DFT results

Calculations on Au substituting for Pd (site 2 of 3) in YSc4Pd5 (P4/mmm) (1 in 20) with MS-PBEl (remark: doubtful: it includes the strain energy of another functional's geometry) yield a substitution energy of -0.06 eV.